Task: estimate the r²SCAN+rVV10 with HSE06 band edges result for Pd(111) in contact with BN(110) (zinc blende structure).
Answer: electron barrier 3.16 eV

Q: What does r²SCAN with HSE06 band edges give for TaGe₂/AlGaN₂(101̄0) (remark: this method failed its lab check)?
A: The electron barrier is 1.63 eV and the hole barrier is 2.56 eV.